At the PBE hop and exchange barriers with kinetic Monte Carlo level, Pd deposited on Pd(100) at 345 K at a rate of 0.001 ML/s shows an atoms entering the seed layer via the exchange mechanism of 0.0 %.